DFT results

r2SCAN meta-GGA run on HgZn2Te3 (Cm, no. 8), Bi_Te (site 1 of 6), substituted fraction x = 1/18 finished: lattice parameter a = 16.58 Å, unit cell dimension b = 4.341 Å, lattice parameter c = 10.64 Å, ⟨d_NN⟩ (dopant site, 4-fold coordination) = 2.757 Å, per-atom volume change ΔV/V_0 = 0.104 %
r2SCAN meta-GGA run on Zr5TiC6 (P-1, no. 2), O_C (next to 6 Zr), substituted fraction x = 1/18 finished: lattice parameter a = 3.290 Å, unit cell dimension b = 6.577 Å, lattice parameter c = 7.354 Å, ⟨d_NN⟩ (dopant site, 6-fold coordination) = 2.378 Å, per-atom volume change ΔV/V_0 = -0.329 %
r2SCAN meta-GGA run on ScGa2N3 (Cmc21), Cd substituting for Ga (site 2 of 2), 1 in 8 finished: lattice parameter a = 3.314 Å, unit cell dimension b = 17.48 Å, lattice parameter c = 5.244 Å, ⟨d_NN⟩ (dopant site, 4-fold coordination) = 2.182 Å, per-atom volume change ΔV/V_0 = 3.140 %
r2SCAN meta-GGA run on In2SnO5 (Cmcm), Ge substituting for In, 1 in 8 finished: lattice parameter a = 3.972 Å, unit cell dimension b = 10.70 Å, lattice parameter c = 10.56 Å, ⟨d_NN⟩ (dopant site, 6-fold coordination) = 2.083 Å, per-atom volume change ΔV/V_0 = -0.883 %
r2SCAN meta-GGA run on In4Al2N5As (Cm, no. 8), Si_Al (4-fold site), substituted fraction x = 1/6 finished: lattice parameter a = 13.44 Å, unit cell dimension b = 3.452 Å, lattice parameter c = 8.251 Å, ⟨d_NN⟩ (dopant site, 4-fold coordination) = 1.800 Å, per-atom volume change ΔV/V_0 = -0.070 %
DFT (PBEsol) run on BaCuBSe3 (C2/m, no. 12) finished: lattice parameter a = 11.62 Å, unit cell dimension b = 6.842 Å, lattice parameter c = 7.984 Å, density = 5.303 g/cc, average nearest-neighbor distance = 2.228 Å, angle between the a and c axes of the conventional cell = 117.7 degrees
r2SCAN meta-GGA run on RbYIn2I6 (R3, no. 146) finished: lattice parameter a = 8.637 Å, lattice parameter c = 22.42 Å, density = 4.008 g/cc, average nearest-neighbor distance = 3.179 Å, mean nearest-neighbour (NN) distance of indium for a coordination number of 6 = 3.491 Å
r2SCAN+D3(BJ) run on HfTaS2Te2 (P3m1), F substituting for S (next to 3 Ta), 1 in 8 finished: lattice parameter a = 3.653 Å, lattice parameter c = 12.79 Å, per-atom volume change ΔV/V_0 = 0.027 %
r2SCAN meta-GGA run on HfRh6Ga (P4/mmm, no. 123) finished: lattice parameter a = 5.485 Å, lattice parameter c = 3.838 Å
r2SCAN meta-GGA run on MgAgCl3 (R-3, no. 148) finished: lattice parameter a = 6.522 Å, lattice parameter c = 18.18 Å, density = 3.549 g/cc, average nearest-neighbor distance = 2.527 Å, shortest interatomic distance = 2.500 Å
r2SCAN meta-GGA run on TiIrRhIn (I-4m2), Nb substituting for Ti, 1 in 8 finished: lattice parameter a = 4.207 Å, lattice parameter c = 7.077 Å, ⟨d_NN⟩ (dopant site, 12-fold coordination) = 2.833 Å, per-atom volume change ΔV/V_0 = 0.513 %
rVV10 run on Hf2Sn3Se10 (C2/m, no. 12) finished: lattice parameter a = 13.77 Å, unit cell dimension b = 3.866 Å, lattice parameter c = 15.11 Å, density = 6.223 g/cc, average nearest-neighbor distance = 2.736 Å, angle between the a and c axes of the conventional cell = 94.67 degrees